V<sub>5</sub>Pt<sub>4</sub>Ni (P4/mmm, #123) by PET-OMat-S (machine-learned potential) (remark: without LO-TO splitting) => top zone-centre optical mode 283 cm^-1
Rh<sub>3</sub>Al (I4/mmm, #139), (100) surface, slab thickness = 5.7 Å by BEEF-vdW => E<sub>vac</sub> − E<sub>F</sub> 5.08 eV